Q: What does PET-OMAD-S (machine-learned potential) give for Ta4ZnTlC2 [P-6m2]?
A: The formation energy per atom is -0.38 eV per atom.

Task: estimate the r²SCAN result for CsTlHg2Sb2 [P-3m1].
Answer: formation energy per atom -0.25 eV per atom

Q: What does HSE give for CdSnZn2Te4 [I-4]?
A: The formation energy per atom is -0.40 eV per atom.

Task: estimate the MS2 result for Li7Ni2 [P-31m] (remark: doubtful: it includes the strain energy of another functional's geometry).
Answer: formation energy per atom 0.15 eV per atom

Task: estimate the PET-OMat-S (machine-learned potential) result for Ti4AuC2As [P-6m2].
Answer: formation energy per atom -0.81 eV per atom

Task: estimate the r²SCAN result for K3Ag2AuAs2 [P1].
Answer: formation energy per atom -0.50 eV per atom

Task: estimate the HSE result for Ni2CoCuSn4 [P-3m1].
Answer: formation energy per atom -0.06 eV per atom

Q: What does MS2 give for LiSbO2 [P2_1/m] (remark: doubtful: it includes the strain energy of another functional's geometry)?
A: The formation energy per atom is -1.59 eV per atom.

Task: estimate the GGA-PBEsol result for Hf2TiGe2 [P4/mbm].
Answer: formation energy per atom -0.76 eV per atom

Task: estimate the r²SCAN result for ZrTa3Pt2Ge4 [P1] (P1 configuration, 50% heteroatomic pairs) (remark: doubtful: the cell's symmetry or starting geometry may have kept it from a lower structure).
Answer: formation energy per atom -0.43 eV per atom

Q: What does GGA-PBEsol give for B7As3Bi4 [R3m]?
A: The formation energy per atom is 0.56 eV per atom.

Q: What does MACE-MPA-0 (machine-learned potential) give for Ti8Cr [I4/mmm]?
A: The formation energy per atom is 0.07 eV per atom.